{"formula": "wolframite InO4Ta", "case": "substitutional Zn impurity at the In site, 25% Zn", "xc": "r²SCAN", "cell length a [angstrom]": 4.801, "b lattice parameter [angstrom]": 5.796, "lattice parameter c [angstrom]": 5.138, "⟨d⟩ from the doped site to its 6 NNs [angstrom]": 2.118, "volume change per atom [%]": -1.483}
{"formula": "BiK2S4Y", "sg": "P2/m", "case": "neutral antisite Y on the K sublattice (site 2 of 2), 32-atom cell, from the pure elements", "xc": "PET-OMat-S (machine-learned potential)", "formation energy E_f [eV]": 1.3}